First-principles data

| formula | system | functional | remark | result |
|---|---|---|---|---|
| gaseous La(vinyl)Cl2 | name: dichloro(vinyl)lanthanum | binary-encounter-Bethe (BEB) theory on G0W0 levels//ωB97X-D3(BJ) | not checked against measurements | σ_ion (total, electron impact, 10 eV) 0.0437 Å²; σ_ion (total, electron impact, 12 eV) 0.957 Å²; σ_ion (total, electron impact, 15 eV) 3.88 Å²; σ_ion (total, electron impact, 20 eV) 8.05 Å²; σ_ion (total, electron impact, 30 eV) 13.4 Å²; σ_ion (total, electron impact, 50 eV) 17.5 Å² |
| gaseous RuH2(CO)3 | name: tricarbonyldihydridoruthenium | binary-encounter-Bethe (BEB) theory on Hartree-Fock orbitals with an ωB97M-V threshold | not checked against measurements | σ_ion (total, electron impact, 10 eV) 0.0819 Å²; σ_ion (total, electron impact, 12 eV) 0.472 Å² |